First-principles data

| compound | case | theory | height above the sheet's mid-plane [Å] | Bader charge of H [e] | magnetic moment in the PAW sphere of H [μB] | shortest distance from the guest H to the sheet's O [Å] | largest displacement of an atom of the sheet [Å] | net spin moment [μB] |
|---|---|---|---|---|---|---|---|---|
| single H atom on free-standing monolayer 1H-MoS2 with O substituting one S in the top layer | where it lands from above | r2SCAN+rVV10 | 2.11 | 0.68 | 0.00 | 0.97 | 0.11 | 1 |